r²SCAN+rVV10 gives RhY8Ge3Te4 (space group R-3m, no. 166) a ΔHf of -1.3 eV per atom. DFT (r2SCAN) gives RuFeTe4 (space group P2/m, no. 10) a ΔHf of -0.2 eV per atom. DFT (r2SCAN) gives BiPd4Mg2Sb (space group R-3m, no. 166) a ΔHf of -0.5 eV per atom. r²SCAN+rVV10 predicts that C12H19N3O4 (space group Pc, no. 7) has a ΔHf of -0.3 eV per atom. DFT (r2SCAN) predicts that ScY3S6 (space group Pnnm, no. 58) has a ΔHf of -2.3 eV per atom. DFT (r2SCAN) predicts that Mo3VNb4 (space group Pmmm, no. 47) has a ΔHf of -0.1 eV per atom. r²SCAN+rVV10 gives Sn4PdSe3 (space group Pm, no. 6) a ΔHf of -0.4 eV per atom. DFT (r2SCAN) predicts that PdScCa (space group P4/nmm, no. 129) has a ΔHf of -0.6 eV per atom. r²SCAN+rVV10 gives C17H12MnNO4 (space group P-1) a ΔHf of -0.2 eV per atom. DFT (r2SCAN) predicts that Cu4AuZn4 (space group I4/mmm) has a ΔHf of -0.1 eV per atom. r²SCAN+U+rVV10 predicts that VCa3Cl8 (space group R-3m, no. 166) has a ΔHf of -2.4 eV per atom. DFT (r2SCAN) gives monoclinic ScSr2SbO6 a ΔHf of -3.0 eV per atom.